First-principles data

With DFT-HSE06, we obtain for the Ga_Si substitutional defect near the Si3N4/GaN interface, polar-face model (a-Si3N4/GaN(0001) Ga-face, interface 1, 5.6 Å into the a-Si3N4, site bonded to 4 N) (remark: one site in one model; includes a wider rearrangement of the stack; involves a charge at which the stack's own anions bond to each other; its depth differs with its charge; this method missed its lab check) a (+1/-1) charge transition level above the VBM of GaN of 1.53 eV, an E_C − E_t (+1/-1, GaN) of 1.68 eV, a +1/-1 CTL referenced to the VBM of amorphous Si3N4 of 1.16 eV and a (+1/-1) charge transition level below the CBM of amorphous Si3N4 of 3.28 eV.
Calculations on a Ga vacancy near the interface of a SiO2 layer on a GaN(1-100) substrate (4.3-Å depth into GaN relative to interface 2, bonded to 4 N atoms) with TASK (remark: one site in one model; a metastable level in HSE06; the defect moves or rebonds away from this site; not converged with the cell's size; the same calculation in HSE06 missed its lab check) yield a (+3/+2) charge transition level above the VBM of GaN of 0.74 eV and a (+2/+1) charge transition level above the VBM of GaN of 0.41 eV.
Calculations on an O interstitial near the HfO2/GaN(0001) interface (1.0 Å into the amorphous HfO2 from interface 1, the Ga face, (0001), of GaN against HfO2, bonded to 2 Ga + 1 N at charge +2, bonded to 1 Ga + 2 Hf at charge -2) with DFT-HSE06 (remark: one site in one model; a metastable level; the defect moves or rebonds away from this site; its depth differs with its charge; this method missed its lab check) yield a (+1/0) charge transition level above the VBM of GaN of 0.47 eV, an E_C − E_t (+1/0, GaN) of 2.74 eV, a +1/0 CTL referenced to the VBM of amorphous HfO2 of 1.47 eV and a (+1/0) charge transition level below the CBM of amorphous HfO2 of 4.09 eV.
With DFT-r2SCAN, we obtain for near-interface O vacancy in Al2SiO5/GaN(0001) (1.5 Å into amorphous Al2SiO5 from interface 2 (N face, (000-1), of GaN against Al2SiO5), site bonded to 2 Al + 1 Si) (remark: one site in one model; one charge is only metastable; the defect moves or rebonds away from this site; its rebonding leaves an atom further out short of a bond; a lower structure may be missing; the same calculation in HSE06 missed its lab check) a (+2/+1) charge transition level above the VBM of GaN of 3.81 eV and a (+2/0) charge transition level above the VBM of GaN of 2.70 eV.
Calculations on a Ga vacancy with added 2 H near the interface of Al2O3 on GaN(0001) (3.4 Å into the GaN from interface 1, the Ga face, (0001), of GaN against Al2O3) with DFT-HSE06 (remark: one site in one model; includes a wider rearrangement of the stack; an unsure charge correction; this method missed its lab check) yield a (+5/+3) charge transition level above the VBM of GaN of 0.43 eV.